Computed values

Q: What does SevenNet-l3i5+D3(BJ) (machine-learned potential) give for AcCsSSe (R3m) (remark: without LO-TO splitting)?
A: The highest-frequency Γ mode without LO–TO splitting is 200 1/cm.

Q: What does HISS give for Al2GeIr2 (P-3m1)?
A: The electronic density of states near the Fermi level (within about 0.2 eV) is 0.288 states/eV per atom, the Hill shear modulus is 90.84 GPa, the polycrystalline Young's modulus (Hill) is 238.3 GPa, the stiffness matrix element C11 is 328.4 GPa, the stiffness matrix element C12 is 163.7 GPa and the stiffness matrix element C13 is 143.3 GPa.

Task: estimate the r2SCAN meta-GGA result for Al2GaP3 (Immm) (cell parameters taken from GaAl2As3).
Answer: lowest zone-centre optic mode frequency (negative when imaginary) -61.82 1/cm

Task: estimate the DFT (PBEsol) result for Ga2NP (P-4m2).
Answer: theoretical min. direct gap 0.509 eV